formula & system & theory & remark & result \\
\hline
MgO(100) (clean surface) & N atom (bonded to 2 H and N, and to Mg of the surface; one of 2 alike) of intact adsorbed N2H4, coverage 0.71 per nm² & PBEsol ΔSCF on r2SCAN+rVV10 geometries & - & core-level N 1s binding energy (from the vacuum level of the adsorbate-free surface, calibrated to one measured line) 405.74 eV \\
hydroxylated (-111) surface of monoclinic HfO2 with 2.3 terminal and 2.3 bridging OH groups per nm² & N atom (in C4H11HfN2; bonded to 2 C and Hf, and to Hf of the surface; N-C 1.47 to 1.48 Å, N-Hf 2.16 Å, N-surface Hf 2.55 Å) of the adsorbed product of the step O-Hf(NMe2)3* → O-Hf(NMe2)(NMeCH2)* + HNMe2 (earlier: Hf(NMe2)4 binds at O-H and loses NMe2 as HNMe2), coverage 0.76 per nm² & r2SCAN ΔSCF on r2SCAN+rVV10 geometries & its lab check passed, but had no case like this; the product may have lower forms & core-level N 1s binding energy (from the vacuum level of the adsorbate-free surface, calibrated to one measured line) 403.34 eV \\
β-Si3N4(0001) with 6.0 NH2 and 6.0 NH per nm² & N atom (in C4H14N3Ti; bonded to 2 H and Ti; donating an H bond to N) of the adsorbed product of the step N-Ti(NMe2)3* + NH3 → N-Ti(NH2)(NMe2)2* + HNMe2 (earlier: Ti(NMe2)4 binds at N-H and loses NMe2 as HNMe2), coverage 0.67 per nm² & r2SCAN ΔSCF on r2SCAN+rVV10 geometries & its lab check passed, but had no case like this; the product may have lower forms & core-level N 1s binding energy (from the vacuum level of the adsorbate-free surface, calibrated to one measured line) 401.62 eV; core-level N 1s binding-energy shift (relative to the substrate's own line) 1.20 eV; initial-state part of the N 1s shift (relative to the substrate's own line) 0.75 eV; final-state (screening) part of the N 1s shift (relative to the substrate's own line) 0.45 eV \\
α-cristobalite SiO2(101) surface with 4.9 single silanol groups per nm² & N atom (in C9H27N3Sn; bonded to 2 C and Sn) of reacted Sn(iPr)(NMe2)3 (turned into C9H27N3Sn (with H2 from the slab, on O)), coverage 0.61 per nm² & r2SCAN ΔSCF on r2SCAN+rVV10 geometries & its lab check passed, but had no case like this; other products may be lower & core-level N 1s binding energy (from the vacuum level of the adsorbate-free surface, calibrated to one measured line) 403.97 eV \\
bare Ru(0001) & N atom (in NH; bonded to H, and to 3 Ru of the surface) of the adsorbed product of the step NH2* → NH* + H* (earlier: NH2 is adsorbed alone), coverage 0.99 per nm² & RPBE ΔSCF on r2SCAN+rVV10 geometries & the product may have lower forms & core-level N 1s binding energy (from the Fermi level, calibrated to one measured line) 397.70 eV \\
amorphous Al2O3 bearing 7.2 OH groups per square nanometer & N atom (in C10H31N5Ta; bonded to 2 C and Ta; one of 4 alike) of reacted Ta(NMe2)5 (turned into C10H31N5Ta (with H from the slab, on O)), coverage 0.45 per nm² & r2SCAN ΔSCF on r2SCAN+rVV10 geometries & its lab check passed, but had no case like this; one small patch, and a learned potential made the glass; the surface is metastable, as it has a lower form; other products may be lower & core-level N 1s binding energy (from the vacuum level of the adsorbate-free surface, calibrated to one measured line) 402.90 eV \\
clean Si-Co-Si trilayer-terminated CoSi2(111) & N atom (in C2H6N; bonded to 2 C, and to Si of the surface) of reacted Sn(NMe2)4 (split into C6H18N3Sn (on Co and Si) and C2H6N (on Si)), coverage 0.91 per nm² & RPBE ΔSCF on r2SCAN+rVV10 geometries & its lab check passed, but had no case like this; other products may be lower & core-level N 1s binding energy (from the Fermi level, calibrated to one measured line) 397.98 eV \\
gaseous 1,2,4-triazole & N atom (bonded to C and N), isolated molecule & r2SCAN ΔSCF on r2SCAN+rVV10 geometries & - & core-level N 1s binding energy (from the vacuum level, calibrated to one measured line) 405.79 eV; core-level N 1s binding-energy shift (relative to N bonded to 3 H in gaseous NH3) 0.27 eV; initial-state part of the N 1s shift (relative to N bonded to 3 H in gaseous NH3) 1.48 eV; final-state (screening) part of the N 1s shift (relative to N bonded to 3 H in gaseous NH3) -1.21 eV \\
model of the nitrided Si(110)–SiO2 interface & N atom (bonded to 3 Si at 1.72 to 1.75 Å; 0.0 Å from the defect's centre; 0.2 Å into the Si from the interface) at an N dangling bond (backed by two Si) (charge 0; spin moment 1 μB; 0.2 Å into the Si from the interface) in a stack & PBEsol ΔSCF on HSE06 geometries & atoms' shifts narrowly missed their lab check; one small model of the interface; the mean of any spin-split line; the defect has rebonded away from its first site & core-level N 1s binding energy (from the valence band maximum of Si, calibrated to one measured line) 397.40 eV \\
GaN(10-10), with one F on each top Ga and one H on each top N & surface N atom (bonded to H and 3 Ga; donating an H bond to F; 1.6 Å below the surface's top heavy atom; one of 6 alike) & HSE06 ΔSCF on r2SCAN+rVV10 geometries & its lab check passed, but had no case like this & core-level N 1s binding energy (from the vacuum level, calibrated to one measured line) 404.87 eV; core-level N 1s binding-energy shift (relative to the substrate's own line) 0.99 eV \\
gaseous borazine & N atom (bonded to H and 2 B; one of 3 alike), isolated molecule & HSE06 ΔSCF on r2SCAN+rVV10 geometries & - & core-level N 1s binding energy (from the vacuum level, calibrated to one measured line) 404.54 eV; core-level N 1s binding-energy shift (relative to N bonded to 3 H in gaseous NH3) -0.98 eV \\
Mo(110)-(2×1) with 0.5 ML of O in threefold hollow sites & N atom (in C2H6N; bonded to 2 C, and to 2 Mo of the surface) of the adsorbed product of the step Ti(NMe2)4 → Ti(NMe2)3* + NMe2*, coverage 0.89 per nm² & RPBE ΔSCF on r2SCAN+rVV10 geometries & its lab check passed, but had no case like this; the product may have lower forms & core-level N 1s binding energy (from the Fermi level, calibrated to one measured line) 398.30 eV \\
bare Ge(100), with buckled dimers (p(2×2)) & N atom (in F2N; bonded to 2 F, and to Ge of the surface) of reacted NF3 (split into F2N (on Ge) and F (on Ge)), coverage 0.78 per nm² & HSE06 ΔSCF on r2SCAN+rVV10 geometries & other products may be lower; less sure, as electrons probably drifted into a level that the hole pulls down & core-level N 1s binding energy (from the vacuum level of the adsorbate-free surface, calibrated to one measured line) 406.44 eV \\
bare RuAl(110) & N atom (bonded to 2 C and Si) of intact adsorbed SiH3(NiPr2), coverage 1.00 per nm² & PBEsol ΔSCF on r2SCAN+rVV10 geometries & its lab check passed, but had no case like this; at best metastable, as a reacted form is lower & core-level N 1s binding energy (from the Fermi level, calibrated to one measured line) 398.53 eV \\
clean W(110) surface & N atom (in C5H15N2Si; bonded to 2 C and Si) of reacted SiMe2(NMe2)2 (split into C5H15N2Si (on W) and CH3 (on W)), coverage 0.88 per nm² & r2SCAN ΔSCF on r2SCAN+rVV10 geometries & its lab check passed, but had no case like this; other products may be lower & core-level N 1s binding energy (from the Fermi level, calibrated to one measured line) 398.28 eV \\
bare Si(100), with buckled dimers (p(2×2)) & N atom (bonded to 2 C and Si, and to Si of the surface) of intact adsorbed SiMe3(NMe2), coverage 0.85 per nm² & HSE06 ΔSCF on r2SCAN+rVV10 geometries & its lab check passed, but had no case like this & core-level N 1s binding energy (from the vacuum level of the adsorbate-free surface, calibrated to one measured line) 405.49 eV \\